Computed values

LuZr4 in I4/m was studied in TM, where its computed band-gap energy equals 0.00 eV.

CuZn2GaTe4 in I-42m was studied in r²SCAN, where its lowest Γ-point phonon frequency excluding acoustic modes (imaginary reported as negative) equals 58.40 1/cm.